(Be, Sn) co-doped layered hexagonal AlN with 4.17% Be and 4.17% Sn on the cation sites, layers held flat, stress-free, one quasi-random Al44Be2Sn2N48 cell by r2SCAN+rVV10 => V/N_cation 19.64 Å3, c/a axial ratio 1.276
monoclinic HfO2, (La_Hf + N_O) complex, charge -1, spin 1/2, on the O site with 4 Hf at a mean 2.20 Å, about C1 symmetry, nucleus: O with 4 Hf at 2.11 to 2.32 Å, 2.58 Å from the atom with the most spin by HSE06 (remark: this charge is never the stable one) => ¹⁷O hyperfine coupling (Axx + Ayy + Azz)/3 -15.0 MHz, anisotropic ¹⁷O hyperfine coupling constant b (A∥ = a + 2b) -5.62 MHz, ¹⁷O CQ -0.82 MHz, EFG asymmetry (Vxx − Vyy)/Vzz 0.85, ∫(ρ↑ − ρ↓) dV over the atom's Voronoi cell 0.032 electrons, site-projected net spin of s character (PAW sphere) 0.002 electrons
LiF(100), top Li atom (originally bonded to 5 F) carrying 1 acnac (the surface has 1 F fewer; acnac = 4-iminopent-2-en-2-olate), 1.18 nm² cell by r2SCAN+rVV10 => Bader charge of the Li atom 0.91 e, net Bader charge of all ligands -0.91 e, outward displacement Δz of the lithium atom 0.46 Å, length of the shortest bond between Li and a surface atom 2.03 Å, Nb(Li–surface), remaining 4
[Ba(C4H4O6)(OH)(H2O)5]- (solvent: water), distorted dodecahedral, singlet, ligand bound by 2 carboxyl O, protonated at alcohol O ×2; ligand, in any protonation state: L-tartrate by ωB97M-V/SMD//B3LYP-D4 with no outer waters => smallest Ba–O_carboxyl WBI 0.04, highest Wiberg bond index for coordination of the ligand's carboxyl oxygen to barium 0.05, barium–hydroxo Wiberg bond order (WBO) 0.06, Ba–H₂O Wiberg bond order (highest value) 0.04
amorphous In-Zn oxide (In:Zn = 2:1), O atom (neighbours In at 2.06 Å (which has 5 O), In at 2.09 Å (6 O), In at 2.15 Å (6 O)), defect-free, quenched sample 7, 1 eV broadening, energy scale calibrated to ZnO's measured peak by r2SCAN with half a core hole (remark: not checked against measurements; a learned potential made the glass) => σ_peak (O K-edge absorption, 1st of 2 peaks) 1.05 Mb, O K-edge absorption cross section at the 2nd of 2 peaks 0.61 Mb
Ga dangling bond back-bonded to three As atoms near the Al2O3/In0.5Ga0.5As(110) interface, 1.2 Å into the In0.5Ga0.5As from interface 1, the upper (110) face of In0.5Ga0.5As against Al2O3, total charge 0, reaction: Ga• + H2 → Ga-H + H by RPBE (remark: one path at one site in one model; not checked against measurements) => asymptotic reaction energy (separated reactants to separated products) 1.93 eV
H at an interstitial site near the interface of nitrided SiO2 on 4H-SiC(11-20), 2.3 Å into the amorphous SiO2 from interface 1, bonded to 1 N at charge +1, bonded to 1 Si at charge -1 by HISS (remark: one site in one model; one charge is only metastable; its depth differs with its charge; the same calculation in HSE06 missed its lab check) => ε(+1/0) − E_VBM, 4H-SiC 4.27 eV
amorphous SiO2 with 4.1 OH/nm², band of the Si-O stretch of OH bonded to Si (mixed with the bend of OH bonded to Si; the highest in wavenumber of 3 such; one mode per cell) at the reacting site after the step O-SiHCl2* + H2O → O-SiHCl(OH)* + HCl (earlier: SiHCl3 binds at O-H and loses Cl as HCl), 1.5 nm² cell by PBEsol (remark: one small patch, and a learned potential made the glass; the product may have lower forms) => mean length of the bonds involved in the stretch 1.618 Å
OsAl (Pm-3m), free-standing 1.95 nm thick (100) film, 13 atomic layers, both faces Al-terminated, 300 K, current along [010] by PBEsol on rescaled r2SCAN geometries (remark: not checked against measurements) => ballistic-limit G/W 26.1 G₀/nm, G_ballistic/A 1.04 ×10¹⁵ S/m², per-area ballistic conductance ratio (G/A)/(G/A)_bulk 0.821, conductivity normalised by its bulk value at the same constant τ 0.737
A-type La2O3, (Hf_La + N_O) complex, charge +1, spin 1/2, on the O site with 6 La at a mean 2.73 Å, about C1 symmetry, nucleus: Hf with 5 O at 2.04 to 2.19 Å and 1 N at 2.32 Å, part of the defect, 2.32 Å from the atom with the most spin by DD-PBE0 on HSE06 geometries (remark: this charge is never the stable one) => ∫(ρ↑ − ρ↓) dV over the atom's Voronoi cell -0.012 electrons
ceria (CeO2) (Fm-3m), Sc on Ce's site, net spin 2 μB at charge +1 and 1 μB at charge 0 by HSE06 (remark: the same atoms are lower as another defect) => total mass-weighted distortion ΔQ (+1/0) 3.09 amu^½ Å, maximum atomic displacement between charge states +1 and 0 0.31 Å
wurtzite AlN (P63mc), Ga on Al's site next to interstitial H, charge 0, spin 1/2, about Cs symmetry, nucleus: N with 3 Al at 1.88 to 1.92 Å, 1 Ga at 1.95 Å and 1 H at 2.12 Å, 2.12 Å from the atom with the most spin, mean of 2 alike by PBEsol on HSE06 geometries (remark: this charge is never the stable one) => ¹⁴N Fermi contact hyperfine constant 9.72 MHz, nitrogen-14 anisotropic hyperfine parameter (A∥ − a)/2 3.32 MHz, e²Qq/h (¹⁴N) 0.94 MHz, ∫(ρ↑ − ρ↓) dV over the atom's Voronoi cell 0.061 electrons
gas-phase dissociative electron attachment e⁻ + CrCp(NH2) → CrCp⁻ + NH2 by B2GP-PLYP-D3(BJ)//ωB97X-D3(BJ) (remark: not checked against measurements) => 0 K thermochemical threshold energy 2.78 eV
clean anatase TiO2(101), Cl atom (bonded to Ti) of intact adsorbed TiCl4, coverage 0.86 per nm² by HSE06 ΔSCF on r2SCAN+rVV10 geometries (remark: not checked against measurements) => Cl 2p3/2 binding energy shift relative to Cl bonded to Ti in gas-phase TiCl4 -2.61 eV
amorphous Ga-Zn mixed oxide with a molar Ga-to-Zn ratio of 1:1, O atom (bonded to 1 Ga and 2 Zn at 1.84 to 1.99 Å), defect-free, quenched sample 7 by HSE06 on r2SCAN geometries (remark: such values missed their lab check; a learned potential made the glass) => ¹⁷O QCC (C_Q) 4.52 MHz
a 6-atom Pt cluster on Si(111), with one CH3 on each top Si atom by r2SCAN+rVV10 (remark: this method missed its lab check; reactions weren't searched for, so a lower one may exist) => relative energy of the surface-bond-cleaving geometry versus the lowest-lying intact geometry -7.73 eV
the Wulff shape of rock salt (Fm-3m) ZnO, with water at a chemical potential of -1.5 eV from a free molecule's energy at 0 K, built from the faces (100), (110) by r2SCAN+rVV10 (remark: not checked against measurements) => area share of the (100) faces 100 %, area share of the (110) faces 0.0 %
otherwise clean (10-10)-oriented GaN surface, reaction H* + H* → H2(g) (recombinative desorption) at two bonded surface atoms (B-H and N-H), 1.32 nm² cell by r2SCAN+rVV10 (remark: not checked against measurements) => E_rxn to fully separated products 0.78 eV, ΔE(ads. products), pre-desorption reaction energy 0.69 eV, energy of desorption of the gaseous product 0.09 eV
amorphous oxide with a metal composition of In:Ga:Zn = 2:3:1, Ga atom (bonded to 4 O; 2.57 Å from the defect) at an O vacancy (charge +2; the missing O was bonded to 3 In and 1 Ga; nearest metals In at 2.4 Å, In at 2.4 Å, In at 2.5 Å, Ga at 2.6 Å and Ga at 2.6 Å) by HSE06 on r2SCAN geometries (remark: such values missed their lab check; a learned potential made the glass; includes a lasting rearrangement of the glass) => ⁷¹Ga quadrupole coupling constant (C_Q) -19.1 MHz
amorphous Ga-Zn oxide (Ga:Zn = 5:1), H atom (neighbours Ga at 1.58 Å (which has 3 O), Ga at 2.13 Å (4 O); nearest O at 2.35 and 2.74 Å) at an O vacancy holding one H (charge +1; as H on metal; the missing O was bonded to 3 Ga; nearest metals Ga at 1.9 Å, Ga at 2.0 Å, Ga at 2.1 Å, Ga at 3.0 Å and Ga at 3.5 Å) by LAK on r2SCAN geometries (remark: such values missed their lab check, which had only other elements; a learned potential made the glass) => nuclear quadrupole coupling constant C_Q of ²H 0.086 MHz, electric-field-gradient (EFG) asymmetry η 0.16
CH3CH2OH(ads) → CH3CH2O(ads) + H(ads) on Ru(0001) at an O precoverage of 9.8 nm⁻², 1.02 nm² cell by harmonic transition-state theory on rev-vdW-DF2 (remark: this method missed its lab check on clean surfaces' barriers; any barrier to entering the layer is left out) => common logarithm of the reaction probability per surface collision from the gas phase at 300 °C, layer blocking not included -2.9
single W adatom on monolayer h-BN under 3% of biaxial tension by HSE06//r2SCAN+rVV10 (remark: the same calculation in r2SCAN+rVV10 missed its lab check on barriers; functionals disagree on its spin) => hopping barrier along the easiest diffusion direction 0.016 eV
gaseous GaMe(OiPr), name: isopropoxo(methyl)gallium by binary-encounter-Bethe (BEB) theory on G0W0 levels//ωB97X-D3(BJ) (remark: this method missed its lab check) => peak electron-impact total ionization cross section (TICS) 17.3 Å²
single Cl-for-O substitution in an amorphous InGaZnO4 model obtained by cooling at 270 K ps⁻¹, at an O site originally bonded to Zn at 1.87 Å, Zn at 1.98 Å, In at 2.08 Å, In at 2.22 Å by DD-PBE0 (remark: a learned potential made the glass; not checked against measurements; one site in one model; includes a lasting rearrangement of the glass) => Fermi level, counted upwards from the conduction band minimum, at which the ion takes two electrons and parts into a neutral O vacancy and a distant ion (charge +1) 0.11 eV
amorphous oxide with a metal composition of In:Ga:Zn = 3:1:1, O atom (neighbours Zn at 1.84 Å (which has 4 O), Ga at 1.87 Å (4 O), In at 2.16 Å (6 O); 2.16 Å from the defect) at an O vacancy (charge +2; the missing O was bonded to 1 In, 1 Ga and 1 Zn; nearest metals In at 2.1 Å, Ga at 2.1 Å, Zn at 2.4 Å, In at 3.2 Å and Ga at 3.3 Å) by r2SCAN with half a core hole (remark: such values missed their lab check; a learned potential made the glass) => O K-edge XAS onset shift vs. the same atom in the defect-free structure -0.05 eV, ΔE_centroid (O K-edge XAS, relative to the same atom without the defect) -0.06 eV
Ag at the coincidence interface of Mo(110) with O-terminated α-quartz SiO2(0001), one solute atom per 1.19 nm², matched at 17:6 surface cells, rotated by 4.7°, SiO2 strained by -0.9% and -4.3% by r²SCAN (remark: this method missed its lab check; an idealized interface, with no sites tried inside the SiO2; the partner has distorted; the conductor would break within itself first; the fracture surfaces are metastable; the bare oxygen-rich face may have a lower form) => free-surface minus interface segregation energy per solute atom (Rice-Wang, negative = embrittling), with the solute on the Mo fracture surface -1.39 eV, solute-induced change in work of separation, with the solute on the Mo side after fracture -0.19 J/m2
C2/m β-Ga2O3 with 4.17% Se-for-Ga substitution (1.6×10²¹ dopants per cm³), periodic array of neutral dopants, site beside 4 O, at the undoped r2SCAN lattice, site symmetry m, no spin-orbit coupling by r²SCAN (remark: not checked against measurements; another form is close in energy, and other methods may prefer it; other states lie between the host-like edges) => calculated Eg(doped) − Eg(undoped), taken between host-like band edges 0.277 eV
reaction Co(acac)2* → Co(acac)* + acac* on Al/Co-terminated CoAl(110), acac: acetylacetonate by rev-vdW-DF2 (remark: this method missed its lab check; the program warned about an electronic state) => activation energy (Ea) relative to the adsorbed reactant state 1.42 eV
gaseous MoCl3Br, name: bromotrichloromolybdenum by binary-encounter-Bethe (BEB) theory on G0W0 levels//ωB97X-D3(BJ) (remark: not checked against measurements) => total electron-impact ionization cross section at 70 eV 19.1 Å², total electron-impact ionization cross section at 100 eV 18.3 Å², total electron-impact ionization cross section at 200 eV 14.1 Å², total electron-impact ionization cross section at 500 eV 8.08 Å², total electron-impact ionization cross section at 1000 eV 4.85 Å²
the gas-phase dissociative electron attachment e⁻ + GaMe2(hmds) → GaMe2⁻ + hmds, hmds: bis(trimethylsilyl)amido by PBE0-D3(BJ)//ωB97X-D3(BJ) (remark: not checked against measurements) => 0 K thermochemical threshold energy 3.12 eV
*CH3C(CH3)NCHCHN → *CH3C(CH2)NCHCHN + *H on NiAl(100) (Al-terminated) by optB88-vdW//rev-vdW-DF2 (remark: the same calculation in rev-vdW-DF2 missed its lab check) => activation energy (Ea) relative to the adsorbed reactant state 1.15 eV
alpha-Al2O3, (Mg_Al + Zr_Al) complex, charge 0 by r²SCAN => ⟨q_Bader⟩ over 2 O atoms at 1.4 Å from the defect centre -1.53 e, Bader charge of one O atom 2.3 Å from the defect center -1.66 e, Bader charge of one O atom 2.4 Å from the defect center -1.59 e, Bader charge of one O atom 2.5 Å from the defect center -1.65 e, Bader charge of one O atom 2.7 Å from the defect center -1.55 e, Bader charge of one Al atom 2.7 Å from the defect center 2.51 e